Nb-Rh compound Nb5Rh in C2/m, #12 by DFT-PBEsol -> formation energy -0.19 eV atom⁻¹
Ti3AuIn2 in P4/mmm by HSEsol -> calculated E_gap 0.00 eV
iron aluminum germanide Fe6AlGe2 in P-62m, #189 by MACE-MPA-0 (machine-learned potential) -> formation energy -0.07 eV atom⁻¹
ScNiO3 in R-3c by PBEsol+DMFT -> largest persistent d-electron local moment in the paramagnet 0.636 μ_B, largest unscreened (instantaneous) d-shell local moment 1.366 μ_B, quasiparticle mass renormalization 2.712
ordered LiLuPdSn0.5Si0.5 in R3m, #160, lattice parameters set to Li2Lu2Pd2SiGe values by DFT-PBEsol (remark: doubtful) -> reciprocal of the direction-averaged inverse hole effective mass 0.260 m0
ZrSeTe in P2/m by r2SCAN+D3(BJ) -> DOS within ~0.4 eV of EF 0.167 states/eV per atom, energy per atom referenced to the C2/m atomic arrangement 7.502 meV/atom
Zn3SSeTe in Imm2 by DFT-r2SCAN -> d_max from Se to its first coordination shell 2.464 Å
silver zinc gallium sulfide Ag2ZnGa2S5 in Cm, #8, (001)-plane biaxial strain: -0.5% by DFT-PBEsol -> average volume per atom 20.5 Å³/atom
Mn2PdNi6 in C2/m by SevenNet-0 (machine-learned potential) -> average volume per atom 11.8 Å³/atom
Y-Ag-Al compound YAgAl in P-62m, #189 by DFT-HSE06 -> average volume per atom 21.4 Å³/atom
Co-Fe-Ni compound Co2Fe2Ni3 in Cm, #8 by DFT-PBEsol -> calculated E_gap 0.00 eV
Y-Au-Mg compound Y2AuMg in Fm-3m, #225, (111)-plane biaxial strain: +1% by DFT-r2SCAN -> DOS within ~0.2 eV of EF 0.700 states/eV per atom, mean magnitude of the group velocity on the Fermi surface 4.156 10⁵ m/s, E_strained − E_unstrained 1.963 meV/atom, ⟨σ∥⟩ (tension positive) 1.276 GPa
Al2STe2 in Imm2, #44 by DFT-HSE06 -> calculated Eg (direct) 3.477 eV, modulus of rigidity (Hill average) 16.80 GPa, polycrystalline Young's modulus (Hill) 40.69 GPa, VRH Poisson's ratio 0.211, polycrystalline longitudinal sound velocity 3.465 km s⁻¹, isotropic aggregate VS 2.098 km s⁻¹
Nb-Fe compound Nb2Fe7 in C2/m, #12, lattice parameters set to Hf2Fe7 values by DFT-r2SCAN -> magnetic moment per atom 1.69 μ_B/atom
GeSnC in F222, #22 by DFT-PBEsol -> energy per atom referenced to the I41md atomic arrangement 7.515 meV/atom
ordered YSc0.5Ga0.5N2 in C2/m, #12 by DFT-HSE06 -> calculated Eg (direct) 2.423 eV
Ca2Cs2H2Cl3F in Cmme, #67 by r2SCAN+SOC -> me* 0.60 m0
Ti-Al compound Ti5Al in P-62m, #189 by DFT-r2SCAN -> DOS within ~0.2 eV of EF 0.794 states/eV per atom
PbCa3O4 in Pm-3m by DFT-PBEsol (remark: without LO-TO splitting) -> top zone-centre optical mode 318 cm-1
ordered SnS1.25Te0.75 in P3m1, #156 by r2SCAN+D3(BJ) -> unit-cell parameter a 3.819 Å, c-axis lattice parameter 24.96 Å, density ρ 5.359 g cm⁻³, average nearest-neighbor distance ⟨dNN⟩ 2.706 Å, d_min(Sn–first shell) 2.610 Å, d_max from Sn to its first coordination shell 2.894 Å
iron boride Fe3B in Pnma, #62 by DFT-r2SCAN -> magnetic moment per atom 1.80 μ_B/atom
Al3Ga3Sb2PAs3 in Cm, #8, ε_[100] = +1.5%, uniaxial by optB88-vdW -> reciprocal of the direction-averaged inverse hole effective mass 0.166 m0
TiSOCl6 in P-1, #2, at 2 GPa by r2SCAN+D3(BJ) -> calculated E_gap 2.56 eV
MnCu3Zn4 in P4/mmm, -1.5% biaxial strain in the (100) plane by DFT-r2SCAN -> DOS within ~0.2 eV of EF 0.303 states/eV per atom, spin polarization near EF -16.89 %, largest local magnetic moment (spin contribution) 3.734 μ_B
Ti-Nb-Ni-Pt compound TiNb5NiPt in Pmm2, #25, (100)-plane biaxial strain: +0.75% by DFT-r2SCAN -> average volume per atom 16.7 Å³/atom
Ga6Al2Se5S3 in P3m1, -1.5% biaxial strain in the (0001) plane by HSE06+D3 -> calculated Eg (direct) 2.811 eV, reciprocal of the direction-averaged inverse hole effective mass 0.688 m0, E_strained − E_unstrained 4.667 meV/atom, ⟨σ∥⟩ (tension positive) -2.052 GPa
VWSi3C5 in P3m1, #156 by RPA@r2SCAN -> formation energy 0.11 eV atom⁻¹
vanadium tin selenide VSnSe4 in C2/m, #12 by rev-vdW-DF2 -> magnetic moment per atom 0.11 μ_B/atom
CoNi2Sn3 in P-3m1, on the lattice of CoNi2Al3 by r2SCAN+rVV10 -> DOS within ~0.2 eV of EF 0.223 states/eV per atom
Sr-Pt-Pb compound SrPtPb in P-6m2, #187 by SCAN+rVV10 (remark: doubtful: it includes the strain energy of another functional's geometry) -> ΔE (vs. P213 phase) -15.84 meV/atom
erbium phosphide ErP in Fm-3m, #225, (110)-plane biaxial strain: +2.4% by DFT-PBEsol (remark: not the ground state; doubtful) -> DOS within ~0.2 eV of EF 2.954 states/eV per atom, mean magnitude of the group velocity on the Fermi surface 0.813 10⁵ m/s, E_strained − E_unstrained -22.98 meV/atom
ordered In0.5Al0.5P0.5Sb0.5 in P3m1, #156 by DFT-PBEsol -> lowest optical-branch frequency at the BZ center (negative for an imaginary mode) 44.09 cm-1